a Hf₂Pd/β-Ga₂O₃(010) stack was studied in r2SCAN with HSE06 band edges (remark: this method failed its lab check), where its n-type barrier height equals -0.03 eV and its p-type barrier height equals 4.22 eV.

a Nb₃Au₂/c-BN(110) stack was studied in r2SCAN with HSE06 band edges (remark: this method failed its lab check), where its n-type barrier height equals 3.13 eV and its p-type barrier height equals 2.66 eV.

Within r2SCAN with HSE06 band edges, a molybdenum phosphide/silicon(110) stack (remark: this method failed its lab check) is found to have an n-type barrier height of 0.33 eV and a p-type barrier height of 0.79 eV.

Within r2SCAN with HSE06 band edges, a tantalum disilicide/F-terminated diamond(100) stack (remark: this method failed its lab check) is found to have an n-type barrier height of 1.24 eV and a p-type barrier height of 4.05 eV.

Within r2SCAN+rVV10 with HSE06 band edges, a P6₃/mmc PtSb(10-10) contact on P6₃/mmc tungsten diselenide (0001) (remark: this method failed a lab check: a barrier's change between two metals on one substrate) is found to have an n-type barrier height of 0.88 eV and a p-type barrier height of 0.54 eV.

amorphous Nd2Zr2O7 on 4H-SiC was studied in r2SCAN with hybrid band edges (remark: a learned potential made the glass; this method failed a lab check: barrier for electrons; 4f levels left out), where its conduction band offset Ec(Nd₂Zr₂O₇) − Ec(4H-SiC) equals 0.324 eV.

a cobalt distannide/silicon(110) stack was studied in r2SCAN with HSE06 band edges (remark: this method failed its lab check), where its n-type barrier height equals 0.59 eV and its p-type barrier height equals 0.53 eV.

a Fm-3m thorium mononitride (100) contact on R-3m boron subarsenide (10-11) was studied in r2SCAN+rVV10 with HSE06 band edges (remark: this method failed a lab check: a barrier's change between two metals on one substrate), where its n-type barrier height equals 1.91 eV and its p-type barrier height equals 1.48 eV.

a Pm-3m LuMg(100) contact on Fm-3m strontium sulfide (100) was studied in r2SCAN+rVV10 with HSE06 band edges (remark: this method failed a lab check: a barrier's change between two metals on one substrate), where its n-type barrier height equals 0.20 eV and its p-type barrier height equals 3.21 eV.

Within HSE06 hybrid DFT, substitutional As on the Ge site at the NiGe(212)/Ge(001) interface (1.55×10¹⁴ per cm²) (remark: an idealized interface; the same calculation in r2SCAN failed its lab check) is found to have an electron injection barrier at the contact of 0.48 eV and a p-type SBH of 0.26 eV.

Within r2SCAN with hybrid band edges, a-Al₀.₉Si₀.₁O₀.₃₄N₀.₈ deposited on gallium nitride (remark: a learned potential made the glass; this method failed a lab check: barrier for electrons) is found to have a conduction band offset Ec(Al₀.₉Si₀.₁O₀.₃₄N₀.₈) − Ec(GaN) of 1.682 eV.

Within r2SCAN+rVV10 with HSE06 band edges, Pm-3m TmAu(110) on F-43m ZnSe(110) (remark: this method failed a lab check: a barrier's change between two metals on one substrate; 4f levels left out) is found to have an n-type barrier height of 0.64 eV and a p-type barrier height of 1.70 eV.

Within r2SCAN+rVV10 with HSE06 band edges, an I4/mcm copper dialuminide (110) contact on Pm-3m cesium bromide (110) (remark: this method failed a lab check: a barrier's change between two metals on one substrate) is found to have an n-type barrier height of 2.17 eV and a p-type barrier height of 3.40 eV.

an I4₁/amd molybdenum monoboride (001) contact on Fm-3m radium fluoride (110) was studied in r2SCAN+rVV10 with HSE06 band edges (remark: this method failed a lab check: a barrier's change between two metals on one substrate), where its n-type barrier height equals 2.59 eV and its p-type barrier height equals 5.21 eV.

a trichromium silicide/gallium arsenide (110) stack was studied in r2SCAN with HSE06 band edges (remark: this method failed a lab check: a barrier's change between two contacts on one III–V crystal; this method failed a lab check: a barrier's change between two nitrides or other such compounds on Si or Ge), where its n-type barrier height equals 0.52 eV and its p-type barrier height equals 0.71 eV.

Within r2SCAN with HSE06 band edges, a calcium monosilicide/O-terminated diamond(111) stack (remark: this method failed its lab check) is found to have an n-type barrier height of 3.08 eV and a p-type barrier height of 2.22 eV.

Within r2SCAN+rVV10 with HSE06 band edges, Cr(110) on SrHfO3(001) (orthorhombic perovskite structure) is found to have an n-type barrier height of 1.17 eV.

Within r2SCAN+rVV10 with HSE06 band edges, a R-3m diyttrium carbide (10-14) contact on P2₁ HZO(001) [ferroelectric hafnia (100)] (remark: this method failed a lab check: a barrier's change between two metals on one substrate) is found to have an n-type barrier height of 1.08 eV and a p-type barrier height of 4.64 eV.

Within r2SCAN with HSE06 band edges, a dimolybdenum boride/α-Ga₂O₃(11-20) stack (remark: this method failed its lab check) is found to have an n-type barrier height of 0.35 eV and a p-type barrier height of 4.28 eV.

Within r2SCAN+rVV10 with HSE06 band edges, Fm-3m ScS(100) on P4/nmm BaHfN2(001) (remark: this method failed a lab check: a barrier's change between two metals on one substrate) is found to have an n-type barrier height of 0.57 eV and a p-type barrier height of 1.57 eV.

Within r2SCAN+rVV10 with HSE06 band edges, Fm-3m YSe(100) on R3m InSe(0001) (remark: this method failed a lab check: a barrier's change between two metals on one substrate) is found to have an n-type barrier height of 0.13 eV and a p-type barrier height of 0.99 eV.

Within r2SCAN with HSE06 band edges, an yttrium dodecaboride/c-BN(110) stack (remark: this method failed its lab check) is found to have an n-type barrier height of 2.62 eV and a p-type barrier height of 3.16 eV.

Within r2SCAN with hybrid band edges, a-Sc₀.₉Ti₀.₁O₁.₅₅ deposited on gallium nitride (remark: a learned potential made the glass; this method failed a lab check: barrier for electrons) is found to have a conduction band offset Ec(Sc₀.₉Ti₀.₁O₁.₅₅) − Ec(GaN) of 1.661 eV.

Within r2SCAN+rVV10 with HSE06 band edges, Pm-3n Mo3Ge(100) on P21/c LaVO4(001) (remark: this method failed a lab check: a barrier's change between two metals on one substrate) is found to have an n-type barrier height of 0.77 eV and a p-type barrier height of 4.35 eV.

an I4₁/amd tin(100) contact on P6₃mc cadmium sulfide (11-20) was studied in r2SCAN+rVV10 with HSE06 band edges (remark: this method failed a lab check: a barrier's change between two metals on one substrate), where its n-type barrier height equals 0.31 eV and its p-type barrier height equals 1.89 eV.

Within r2SCAN with HSE06 band edges, a Hf₃Si₂/silicon(100) stack, with interfacial Bi (remark: this method failed its lab check) is found to have an n-type barrier height of 0.26 eV and a p-type barrier height of 0.86 eV.

Within r2SCAN+rVV10 with HSE06 band edges, Ir(111) on KMgF3(110) (cubic perovskite structure) is found to have an n-type barrier height of 4.10 eV.

substitutional Ga on the Si site at the Er₃Si₅(11-21)/Si(001) interface (1.69×10¹⁴ per cm²) was studied in r2SCAN meta-GGA (remark: an idealized interface; this method failed its lab check), where its electron injection barrier at the contact equals 0.55 eV and its p-type SBH equals 0.23 eV.

Within HSE06 hybrid DFT, As in place of Si at the interface of TaSi2(10-10) on Si(001) (1.12×10¹⁴ per cm²) (remark: an idealized interface; the same calculation in r2SCAN failed its lab check) is found to have an electron injection barrier at the contact of 0.58 eV and a p-type SBH of 0.57 eV.

Within r2SCAN+rVV10 with HSE06 band edges, P-62m TaN(10-11) on I41/a SrMoO4(001) (remark: this method failed a lab check: a barrier's change between two metals on one substrate) is found to have an n-type barrier height of 0.81 eV and a p-type barrier height of 4.37 eV.

Within r2SCAN meta-GGA, Ti substituting for Co at the sevenfold-coordinated CoSi₂(001)/Si(001) interface (1.69×10¹⁴ per cm²) (remark: another sort of site lies lower; a lone dopant may differ; an idealized interface; this method failed its lab check) is found to have an electron injection barrier at the contact of 0.34 eV and a p-type SBH of 0.43 eV.

Within r2SCAN+rVV10 with HSE06 band edges, a Pm-3m ScPd₃(110) contact on Fd-3m silver molybdate (110) (remark: this method failed a lab check: a barrier's change between two metals on one substrate) is found to have an n-type barrier height of 1.44 eV and a p-type barrier height of 2.06 eV.